Calculated properties

We ran RPA+ on r²SCAN's orbitals on migration of the Ni interstitial in zircon-type ZrSiO$_4$ (doubly positive, unpaired electrons: 2) (remark: this method missed its lab check) and found that its E$_m$ along [0 0 1] is 0.75 eV.
We ran HSE on Au migration by the interstitial mechanism in Sc2O3 (space group Ia-3) (bixbyite, charge -1) (remark: In r2SCAN a form with the displaced host atom further from the guest, or the host further rearranged, lies up to 0.8 eV below the lowest compact form) and found that its migration barrier for 3D percolation is 1.51 eV.
We ran r²SCAN on migration of the vanadium interstitial in corundum aluminum oxide (doubly positive, unpaired electrons: 3) and found that its E$_m$ along [0 0 1] is 3.46 eV and its upper limit on E$_{mig}$ for 3D diffusion is 3.61 eV.
We ran HSE on migration of the He interstitial in diamond-cubic carbon (net charge 0) and found that its migration barrier for 3D percolation is 2.29 eV.
When diffusion of the $\mathrm{In_{Ca}}$-$\mathrm{V_{Ca}}$ complex in fluorite-type calcium fluoride (singly negative) is calculated with RPA+ on r²SCAN's orbitals (remark: this method missed its lab check), the migration energy E$_m$ for 3D transport is 2.48 eV.
We ran r²SCAN on migration of the N interstitial in 3C-silicon carbide (net charge 0, unpaired electrons: 1) (remark: this method missed its lab check) and found that its migration energy E$_m$ for 3D transport is 2.18 eV.
We ran RPA+ on r²SCAN's orbitals on migration of the Mo interstitial in zinc blende boron arsenide (singly positive, unpaired electrons: 1) (remark: If the spin changes on the way, to 3 unpaired electrons, the barrier in r2SCAN could be as low as 3.10 eV; If the spin changes on the way, to 3 unpaired electrons, the barrier in HSE06 could be as low as 3.05 eV; r2SCAN's own value at that k-point differs by 0.35 eV from that with the cell's usual sampling, so the defect's levels disperse or its state differs; this method missed its lab check) and found that its migration energy E$_m$ for 3D transport is 3.53 eV.
When migration of the N interstitial in β-gallium(III) oxide (triply positive) is calculated with RPA+ on HSE06's orbitals (remark: this method missed its lab check), the E$_m$ along [0 1 0] is 0.64 eV.
When Ta migration by the interstitial mechanism in AlN (space group P63mc) (wurtzite, charge +2, unpaired electrons: 1) is calculated with HSE, the E$_{mig}$ within the (0 0 1) plane is 1.62 eV.
When W migration by the interstitial mechanism in HfSiO4 (space group I41/amd) (zircon-type, charge +6) is calculated with HSE, the E$_m$ along [0 0 1] is 1.44 eV.
We ran HSE on migration of the Mo interstitial in rutile stannic oxide (triply positive, unpaired electrons: 3) (remark: At the lowest form or the saddle a carrier is only weakly bound, and spreads over much of the supercell; If the spin changes on the way, to 1 unpaired electrons, the barrier in r2SCAN could be as low as 1.38 eV; If the spin changes on the way, to 1 unpaired electrons, the barrier in HSE06 could be as low as 1.51 eV; this method missed its lab check) and found that its E$_m$ along [1 0 0] is 1.81 eV.
We ran RPA+ on r²SCAN's orbitals on migration of the Pt interstitial in zinc blende boron nitride (net charge 0) (remark: r2SCAN's own value at that k-point differs by 0.36 eV from that with the cell's usual sampling, so the defect's levels disperse or its state differs; this method missed its lab check) and found that its migration energy E$_m$ for 3D transport is 4.11 eV.
We ran r²SCAN on migration of the H interstitial in monoclinic zirconium dioxide (singly negative) (remark: this method missed its lab check) and found that its E$_{mig}$ (within the (1 0 0) plane) is 1.49 eV.
We ran RPA+ on r²SCAN's orbitals on migration of the Cu interstitial in rutile titania (doubly positive, unpaired electrons: 1) (remark: this method missed its lab check) and found that its E$_m$ along [0 0 1] is 0.26 eV.
When La migration by the interstitial mechanism in HfO2 (space group Pca21) (polar orthorhombic, charge +3) is calculated with r²SCAN (remark: In r2SCAN a form with the displaced host atom further from the guest, or the host further rearranged, lies up to 0.3 eV below the lowest compact form; The r2SCAN search in 96 sites also met a path whose top is at only about 2.9 eV), the E$_m$ along [0 0 1] is 3.14 eV, the upper-bound migration energy E$_m$ parallel to the (0 1 0) plane is 3.35 eV and the upper limit on E$_{mig}$ for 3D diffusion is 4.03 eV.
When migration of the Zn interstitial in bulk 2H-molybdenum disulphide (net charge 0) is calculated with CCSD(T) embedded in RPA+ (remark: The program warned of gap_may_close; this method missed its lab check), the E$_{mig}$ (within the (0 0 1) plane) is 0.95 eV.